First-principles data

formula, symmetry, method, result
Al3B28, P1, r2SCAN meta-GGA, "electrons per atom (filled shells, Al 3p) 1.2; band centre from the Fermi level (filled shells, Al 3p) -8.22 eV; electrons per atom (filled shells, B 2p) 2.4; band centre from the Fermi level (filled shells, B 2p) -6.08 eV"
Hf7Ba2O16, R-3, r2SCAN meta-GGA, "electrons per atom (filled shells, Ba 5p) 5.9; band centre from the valence band top (filled shells, Ba 5p) -9.86 eV; electrons per atom (filled shells, Hf 5d) 1.7; band centre from the valence band top (filled shells, Hf 5d) -2.98 eV; electrons per atom (filled shells, O 2p) 5.0; band centre from the valence band top (filled shells, O 2p) -1.98 eV"
PmSCl, P21/c, r²SCAN+rVV10, "electrons per atom (filled shells, Pm 5d) 1.7; electrons per atom (filled shells, S 3p) 4.7; band centre from the valence band top (filled shells, S 3p) -1.46 eV; electrons per atom (filled shells, Cl 3p) 5.4; band centre from the valence band top (filled shells, Cl 3p) -3.04 eV"
CaCd2Br6, C2/m, r²SCAN+rVV10, "electrons per atom (filled shells, Cd 4d) 10; band centre from the valence band top (filled shells, Cd 4d) -6.95 eV; electrons per atom (filled shells, Br 4p) 5.6; band centre from the valence band top (filled shells, Br 4p) -1.31 eV"
TlRuP2O8, R-3, r2SCAN meta-GGA, "electrons per atom (filled shells, P 3p) 1.1; band centre from the valence band top (filled shells, P 3p) -5.59 eV; electrons per atom (filled shells, O 2p) 4.9; band centre from the valence band top (filled shells, O 2p) -3.52 eV"
YMoO4, C2/c, r²SCAN+U, "electrons per atom (filled shells, Y 4d) 1.1; band centre from the valence band top (filled shells, Y 4d) -4.60 eV; electrons per atom (filled shells, Mo 4d) 3.5; band centre from the valence band top (filled shells, Mo 4d) -4.99 eV; electrons per atom (filled shells, O 2p) 4.9; band centre from the valence band top (filled shells, O 2p) -3.98 eV"
Co3CrP4O16, Pm, r²SCAN+U, "electrons per atom (filled shells, O 2p) 5.0; band centre from the valence band top (filled shells, O 2p) -3.59 eV"
AgPtPdSb, F-43m, r2SCAN meta-GGA, "electrons per atom (filled shells, Sb 5s) 1.7; band centre from the Fermi level (filled shells, Sb 5s) -9.91 eV; electrons per atom (filled shells, Sb 5p) 3.3; band centre from the Fermi level (filled shells, Sb 5p) -4.59 eV"
Pt4Lu3, R-3, r2SCAN meta-GGA, "electrons per atom (filled shells, Lu 5d) 2.1; band centre from the Fermi level (filled shells, Lu 5d) -3.36 eV; electrons per atom (filled shells, Lu 4f) 14; band centre from the Fermi level (filled shells, Lu 4f) -4.76 eV; electrons per atom (filled shells, Pt 5d) 9.0; band centre from the Fermi level (filled shells, Pt 5d) -3.37 eV"
AlCuRbF6, Pnma, r²SCAN+U, "electrons per atom (filled shells, Rb 4p) 6.0; band centre from the valence band top (filled shells, Rb 4p) -7.69 eV; electrons per atom (filled shells, Cu 3d) 9.1; band centre from the valence band top (filled shells, Cu 3d) -2.71 eV; electrons per atom (filled shells, Al 3p) 0.5; band centre from the valence band top (filled shells, Al 3p) -4.42 eV"
Ga2CuSc, Pnma, r2SCAN meta-GGA, "electrons per atom (filled shells, Ga 4p) 2.5; band centre from the Fermi level (filled shells, Ga 4p) -3.66 eV"
Rh2Zr3Hf2, C2/m, r2SCAN meta-GGA, "electrons per atom (filled shells, Hf 5d) 2.9; band centre from the Fermi level (filled shells, Hf 5d) -1.69 eV; electrons per atom (filled shells, Zr 4d) 3.0; band centre from the Fermi level (filled shells, Zr 4d) -1.95 eV; electrons per atom (filled shells, Rh 4d) 8.3; band centre from the Fermi level (filled shells, Rh 4d) -3.33 eV"
C17H17BrO3, P-1, r²SCAN+rVV10, "electrons per atom (filled shells, Br 4p) 5.0; band centre from the valence band top (filled shells, Br 4p) -2.37 eV"
PdRhZr2, Pmc21, r2SCAN meta-GGA, "electrons per atom (filled shells, Zr 4d) 2.9; band centre from the Fermi level (filled shells, Zr 4d) -2.44 eV; electrons per atom (filled shells, Rh 4d) 8.3; band centre from the Fermi level (filled shells, Rh 4d) -3.00 eV; electrons per atom (filled shells, Pd 4d) 9.2; band centre from the Fermi level (filled shells, Pd 4d) -4.02 eV"
PdLa2Ge2, C2/m, r2SCAN meta-GGA, "electrons per atom (filled shells, Ge 4s) 1.4; band centre from the Fermi level (filled shells, Ge 4s) -8.49 eV; electrons per atom (filled shells, Ge 4p) 2.9; band centre from the Fermi level (filled shells, Ge 4p) -2.31 eV"
Mg8In2Ga3, Cmmm, r2SCAN meta-GGA, "electrons per atom (filled shells, In 5s) 1.6; band centre from the Fermi level (filled shells, In 5s) -5.79 eV; electrons per atom (filled shells, In 5p) 3.6; band centre from the Fermi level (filled shells, In 5p) -1.99 eV; electrons per atom (filled shells, Ga 4s) 1.6; band centre from the Fermi level (filled shells, Ga 4s) -5.96 eV"
CoCaB, P4/nmm, r²SCAN+rVV10, "electrons per atom (filled shells, Co 3d) 7.9; band centre from the Fermi level (filled shells, Co 3d) -2.38 eV; electrons per atom (filled shells, B 2p) 2.8; band centre from the Fermi level (filled shells, B 2p) -3.37 eV"
In2Sr5As, I4/mcm, r2SCAN meta-GGA, "electrons per atom (filled shells, In 5s) 1.5; band centre from the Fermi level (filled shells, In 5s) -5.15 eV; electrons per atom (filled shells, In 5p) 3.2; band centre from the Fermi level (filled shells, In 5p) -0.98 eV; electrons per atom (filled shells, As 4s) 1.9; band centre from the Fermi level (filled shells, As 4s) -10.00 eV"
In3Ca2Ge2, Cmmm, r2SCAN meta-GGA, "electrons per atom (filled shells, Ge 4p) 3.3; band centre from the Fermi level (filled shells, Ge 4p) -2.97 eV"
Pt2PTe2, P63/mmc, r²SCAN+rVV10, "electrons per atom (filled shells, Te 5p) 4.0; band centre from the Fermi level (filled shells, Te 5p) -4.09 eV"
PuCCl, C2/m, r²SCAN+rVV10, "electrons per atom (filled shells, Pu 6d) 2.0; electrons per atom (filled shells, Pu 5f) 5.2; band centre from the Fermi level (filled shells, Pu 5f) -1.40 eV; electrons per atom (filled shells, C 2p) 2.9; electrons per atom (filled shells, Cl 3p) 5.2; band centre from the Fermi level (filled shells, Cl 3p) -4.77 eV"
LaCu2As2O4Se2, C2/m, r2SCAN meta-GGA, "electrons per atom (filled shells, Se 4p) 4.7; band centre from the Fermi level (filled shells, Se 4p) -3.16 eV"
ZnCo4Ge6, I-42m, r2SCAN meta-GGA, "electrons per atom (filled shells, Co 3d) 8.1; band centre from the Fermi level (filled shells, Co 3d) -2.23 eV; electrons per atom (filled shells, Zn 3d) 10; band centre from the Fermi level (filled shells, Zn 3d) -7.57 eV; electrons per atom (filled shells, Ge 4s) 1.5; band centre from the Fermi level (filled shells, Ge 4s) -9.10 eV"
Zn3RhSc2, R-3m, r2SCAN meta-GGA, "electrons per atom (filled shells, Sc 3d) 2.0; band centre from the Fermi level (filled shells, Sc 3d) -1.81 eV; electrons per atom (filled shells, Rh 4d) 8.6; band centre from the Fermi level (filled shells, Rh 4d) -2.70 eV; electrons per atom (filled shells, Zn 3d) 9.9; band centre from the Fermi level (filled shells, Zn 3d) -7.43 eV"
ordered TaIrSn0.5Ge0.5, Pm, r2SCAN meta-GGA, "electrons per atom (filled shells, Ta 5d) 3.8; band centre from the valence band top (filled shells, Ta 5d) -2.29 eV; electrons per atom (filled shells, Ir 5d) 7.9; band centre from the valence band top (filled shells, Ir 5d) -3.22 eV; electrons per atom (filled shells, Sn 5s) 1.3; band centre from the valence band top (filled shells, Sn 5s) -7.97 eV"
Ag6Tl4S5, P31m, r²SCAN+rVV10, "electrons per atom (filled shells, Tl 6s) 1.9; band centre from the valence band top (filled shells, Tl 6s) -4.73 eV; electrons per atom (filled shells, Tl 6p) 1.1; electrons per atom (filled shells, Ag 4d) 9.7; band centre from the valence band top (filled shells, Ag 4d) -4.04 eV; electrons per atom (filled shells, S 3p) 4.7"
Ca5Co2Sc2O12, C2, r²SCAN+U, "electrons per atom (filled shells, Co 3d) 6.9; band centre from the valence band top (filled shells, Co 3d) -3.42 eV; electrons per atom (filled shells, Sc 3d) 1.3; band centre from the valence band top (filled shells, Sc 3d) -2.34 eV; electrons per atom (filled shells, O 2p) 5.1; band centre from the valence band top (filled shells, O 2p) -1.94 eV"
Cs5HAt4, I4, r²SCAN+rVV10, "electrons per atom (filled shells, Cs 5p) 6.0; band centre from the valence band top (filled shells, Cs 5p) -8.20 eV; electrons per atom (filled shells, H 1s) 1.6; band centre from the valence band top (filled shells, H 1s) -0.06 eV; electrons per atom (filled shells, At 6p) 5.7; band centre from the valence band top (filled shells, At 6p) -1.32 eV"
C4H6CuO5, Pmn21, r²SCAN+rVV10, "electrons per atom (filled shells, O 2p) 4.8; band centre from the valence band top (filled shells, O 2p) -4.28 eV"
ZnCa2As2, Ibam, r2SCAN meta-GGA, "electrons per atom (filled shells, Zn 3d) 10; band centre from the valence band top (filled shells, Zn 3d) -7.50 eV; electrons per atom (filled shells, As 4s) 1.8; band centre from the valence band top (filled shells, As 4s) -10.46 eV; electrons per atom (filled shells, As 4p) 4.9; band centre from the valence band top (filled shells, As 4p) -2.11 eV"
Zn5Pt2Ca, Immm, r2SCAN meta-GGA, "electrons per atom (filled shells, Pt 5d) 9.5; band centre from the Fermi level (filled shells, Pt 5d) -3.40 eV; electrons per atom (filled shells, Zn 3d) 10; band centre from the Fermi level (filled shells, Zn 3d) -7.40 eV"
In6SbO12, R-3, r2SCAN meta-GGA, "electrons per atom (filled shells, Sb 5p) 1.1; band centre from the Fermi level (filled shells, Sb 5p) -4.13 eV; electrons per atom (filled shells, O 2p) 4.9; band centre from the Fermi level (filled shells, O 2p) -2.03 eV"